Calculated properties

According to harmonic transition-state theory on optB88-vdW//rev-vdW-DF2, the reaction Ir(acac)(CO)2* → Ir(acac)(CO)* + CO* on Si-terminated IrSi(011) (axes b < a < c) (acac: acetylacetonate) (remark: the same calculation in rev-vdW-DF2 missed its lab check on barriers; the saddle has no imaginary mode on a rigid slab) has a log10 of the forward rate coefficient in s⁻¹ at 200 °C of 9.6, a log10 of the forward rate coefficient in s⁻¹ at 300 °C of 10.2, a log10 of the forward rate coefficient in s⁻¹ at 400 °C of 10.7, a log10 of the reverse rate constant in s⁻¹ at 300 °C, per site at unit coverages of 3.6 and a log10 of the reactive sticking coefficient at 300 °C of 0.0.

According to r2SCAN + T-matrix and Boltzmann transport, Al-site Ti (Ti_Al) in AlN (q = +1, defect density 1×10²⁰ cm⁻³, without phonon-carrier scattering) (remark: this method missed its lab check on dopants that give free carriers; the defect's scattering is probably a little low) has an in-plane (⊥ c) lattice thermal conductivity at room temperature of 234 W/m·K and a lattice contribution to the thermal conductivity in the c direction at room temperature of 214 W/m·K.

At the HSE06 on r2SCAN geometries level, an O atom (bonded to 1 Ga and 2 Zn; 3.29 Å from the defect) at an O vacancy holding one H (charge +1; as H on metal; the missing O was bonded to 1 In and 3 Zn; nearest metals Zn at 1.9 Å, In at 1.9 Å, Zn at 2.0 Å, Zn at 3.1 Å and Zn at 3.2 Å) in reduced-density amorphous InGaZnO4 (ρ = 4.75 g cm⁻³) (remark: such values missed their lab check; a learned potential made the glass) shows a ¹⁷O quadrupolar coupling constant C_Q of 4.95 MHz.

According to r2SCAN, K interstitial in a-ZrO2 (charge q = +1, average of all cells) (remark: a learned potential made the glass) has a Bader charge on the potassium (K) atom before migration of 0.80 e, a total spin moment at the initial state (IS) of the hop of 0 μ_B, a distance from K to its nearest atom at the start of migration of 2.43 Å and a lattice strain energy of the amorphous network before the migration jump of 0.61 eV.